Calculated properties

amorphous SiO2 after drying, with 1.4 free OH/nm² and exposed, strained Si centers, Zr atom (bonded to 3 N and 5 C, and to O of the surface) of intact adsorbed ZrCp(NMe2)3, adsorbed at a surface density of 0.69 × 10¹⁴ per cm²
functional: r²SCAN+rVV10
remark: one small patch, and a learned potential made the glass; the surface is metastable, as it has a lower form; partly dissociated, with a bond stretched by over 18%; at best metastable, as a reacted form is lower
Zr-N bond length (min): 2.04 angstrom
distance from Zr to its farthest bonded N neighbor: 2.52 angstrom
Zr-C bond length (min): 2.51 angstrom
distance from Zr to its farthest bonded C neighbor: 2.58 angstrom
Zr–O(surf) bond length: 2.07 angstrom
z coordinate relative to the highest non-hydrogen atom of the slab without adsorbate: 1.4 angstrom